Computed values

Calculations on the etch step HBr(g) → Br (on 1 Ti) + H (on 1 Si and 1 Ti) (HBr breaking its H-Br bond) on bare C54-TiSi2(001) (1.57 nm² supercell) with r2SCAN+rVV10 (remark: not checked against measurements; no saddle was found; the surface is metastable, as it has a lower form) yield an activation barrier from the start of the path of 0.00 eV.
Calculations on one impact of a neutral 5 eV F atom on bare Cu(111) (incident along the normal, aimed at a point 0.1 Å from the highest Cu atom, on a line that passes 0.10 Å from Cu at the top and 1.36 Å from Cu 2.1 Å below the top, slab at 0 K, depths below the host's highest atom, negative above it) with r2SCAN molecular dynamics (remark: the total energy wasn't well conserved; one trajectory, not a mean) yield a projectile kinetic energy at 1.1 fs of 6.91 eV, a projectile kinetic energy at 8.4 fs of 8.10 eV, a projectile kinetic energy at 15.2 fs of 7.16 eV, a projectile kinetic energy at 20.1 fs of 0.25 eV, a projectile kinetic energy at 29.2 fs of 3.28 eV and a projectile kinetic energy at 40.9 fs of 2.40 eV.
Calculations on an In atom (with a share of the trapped electrons; neighbours O at 2.10, 2.21, 2.22 and 2.64 Å; nearest metal Zn at 2.60 Å; 1.75 Å from the defect) at an O vacancy holding one H (charge -1; as H on metal; the missing O was bonded to 2 Ga and 1 Zn; nearest metals In at 1.8 Å, Zn at 2.1 Å, Ga at 2.7 Å, In at 3.0 Å and Ga at 3.1 Å) in amorphous In-Ga-Zn-O (In:Ga:Zn = 1:1:2) with LAK on r2SCAN geometries (remark: such values missed their lab check, which had only other elements; a learned potential made the glass; it may ionize in a larger cell; metals trap two of the electrons, and in HSE06 such forms are almost never as stable as charge +1; the sign means little, as η is near 1) yield a ¹¹⁵In NQCC (C_Q) of -314 MHz and a quadrupole asymmetry parameter η of 0.93.
Calculations on the reaction S(g) → S(surface) on initially bare RuAl(110), after adsorbing 1.0 S per nm² (1.00 nm² cell) with rev-vdW-DF2//r2SCAN+rVV10 (remark: r2SCAN+rVV10 missed its lab check; r2SCAN+rVV10's magnetism here may be an artefact) yield a cumulative average reaction energy up to this coverage, starting from zero of -5.36 eV.
Calculations on Au substituting for Si at the Σ5 (310)[001] symmetric tilt grain boundary in diamond-cubic Si (substituting for Si 0.9 Å from the boundary plane, charge 0, one solute atom per 0.94 nm²) with r²SCAN (remark: not checked against measurements) yield an E$_{seg}$ relative to a substitutional site in bulk Si (negative if bound) of -0.51 eV.
Calculations on Ce on Hf's site in monoclinic HfO2 (space group P21/c) with r²SCAN (remark: this charge state isn't settled) yield a Bader charge of the Ce atom in charge state +2 of 2.41 e.
With optB88-vdW//rev-vdW-DF2, we obtain for Ir(MeCp)(chd) adsorbed on Ir(111) (chd: 1,3-cyclohexadiene) (remark: the same calculation in rev-vdW-DF2 missed its lab check) a surface binding energy of the adsorbate, E$_{b}$ (negative if bound) of -1.26 eV and a formation energy w.r.t. Ir(s) + CH$_{4}$(g) + H$_{2}$(g) of 12.32 eV.
Calculations on the gas-phase ion-pair formation e⁻ + CF2CFCF2 → CF2CFCF⁺ + F⁻ + e⁻ (parent molecule: pentafluoroallyl radical) with B2GP-PLYP-D3(BJ)//ωB97X-D3(BJ) (remark: not checked against measurements) yield a 0 K thermochemical threshold energy of 9.91 eV.
Calculations on the reaction Mo(CO)6 → Mo(CO)5* + CO at a full inhibitor layer of butanal (bound by butanal → C4H8O*; 0.9 per nm²) on amorphous Si$_{3}$N$_{4}$ film surface with NH$_{2}$ and NH site densities of 4.3 and 4.3 nm⁻², respectively (supercell area 1.16 nm², p$_{gas}$ = 10 Pa) with transition-state theory on rev-vdW-DF2//r2SCAN+rVV10 (remark: not checked against measurements; its edge-sharing tetrahedra may be unusually reactive; one patch of a glass that a learned potential made; the slab has a lower form; with estimated vibrations) yield a k$_{B}$ T² d ln k/dT for the reaction from the adsorbed state at 250 °C of 1.11 eV, a log10 of the forward rate constant from the adsorbed state (s⁻¹) at 250 °C of 1.5, a log10(k_−1/s⁻¹) for the reverse step at 250 °C of 6.4 and a log10 γ (γ = reaction probability per collision) at 250 °C of -11.6.
Calculations on the reaction Rh(cod)(Cp)* → Rh(cod)* + (Cp)* on Rh(111) precovered with 10.2 H per nm² (1.57 nm² cell, cod: 1,5-cyclooctadiene) with RPBE//rev-vdW-DF2 (remark: the clean surface's value is doubtful; the saddle is mainly another motion than the bond's breaking) yield a difference in gas-referenced transition-state energy between the covered and clean surfaces (covered − clean) of 0.44 eV.
With r2SCAN ΔSCF, we obtain for a Ga atom (with a share of the trapped electrons; neighbours O at 1.83, 1.86 and 1.89 Å; nearest metal In at 2.63 Å; 3.99 Å from the defect) at interstitial H (charge -1; as a hydroxyl; nearest metals Ga at 2.2 Å, Ga at 2.3 Å, Ga at 2.6 Å, Zn at 2.7 Å and Ga at 2.8 Å) in amorphous InGaZnO$_{4}$ quenched at 270 K/ps (remark: not checked against measurements; a learned potential made the glass; metals trap two of the electrons, and in HSE06 such forms are almost never as stable as charge +1; includes a lasting rearrangement of the glass; without the cell's charged background, about 0.2 eV higher per unit of positive charge) a gallium 2p core-level binding energy minus its mean value in the film without defects of -0.43 eV.
With LDA, we obtain for Ti-doped m-Hf$_{0.5}$Zr$_{0.5}$O$_{2}$ (P21/c), 6.25 cat% Ti (polar-phase (001) in-plane lattice, ε$_{∥}$ = 0%, this phase in its lowest-energy epitaxial orientation, single quasirandom Hf$_{15}$Zr$_{15}$Ti$_{2}$O$_{64}$ supercell) (remark: not checked against measurements) a film energy relative to the polar orthorhombic phase (Pca2_1) film of -43.4 meV per formula unit.
With r2SCAN + transition-state theory with a kT/h prefactor, we obtain for regular zinc-oxygen bond near the interface of amorphous HfO$_{2}$ on amorphous InGaZn$_{4}$O$_{7}$ (0.2 Å into the amorphous HfO2 from interface 1, total charge 0, reaction: Zn-O + H2 → Zn-H + H-O) (remark: one path at one site in one model; an end point may not be fully relaxed; not checked against measurements) a log10 k_−1 (k_−1 in s⁻¹, reverse step, ZPE-corrected) at 125 °C of 1.5 and a log10 k_−1 (k_−1 in s⁻¹, reverse step, ZPE-corrected) at 400 °C of 6.4.
With ωB97X-D3(BJ), we obtain for gaseous HI⁺ (doublet, cation of: hydrogen iodide) an I–H interatomic distance of 1.625 Å.
Calculations on the reaction HfCl4 → HfCl3* + Cl* at a full inhibitor layer of 1,3-dimethylimidazol-2-ylidene (bound by IMe → C5H7N2* + ½ H2; 3.4 per nm²), less one molecule per cell, on bare (110) face of tungsten (surface cell area 1.48 nm²) with optB88-vdW//r2SCAN+rVV10 (remark: not checked against measurements) yield a TS energy relative to separated reactants of -2.20 eV, an E$_{TS}$(inhibited) − E$_{TS}$(uninhibited), each at its best site of 0.24 eV and an energy change of reaction from isolated reactants to adsorbed products of -2.26 eV.
Calculations on the Mo(NH$_{2}$) + F channel of gas-phase MoF(NH$_{2}$) dissociation with B2GP-PLYP-D3(BJ)//ωB97X-D3(BJ) (remark: not checked against measurements; a structure keeps a stray imaginary mode) yield a BDE(0 K) of 5.62 eV.